formula & symmetry & case & functional & remark & DFT-r2SCAN energy of side-by-side H2 dissociation products [eV] \\
\hline
SnCuNiTi(110) & F-43m & - & r²SCAN & on (110), next to Cu, Ni and Ti & -1.57 \\
NiYSi3(010) & Cmmm & - & r²SCAN & on (010), next to Si & -1.53 \\
ordered Mg0.5Cd0.5Te(112) & P-4m2 & - & r²SCAN & on (112), next to Cd, Mg and Te & 1.00 \\
Pt2Ir5(0001) & R-3m & - & r²SCAN & on (0001), next to Pt & -0.57 \\
UAl2Si & P4/mmm & (001) surface & r²SCAN & on the USi side of (001), next to Si and U & 0.24 \\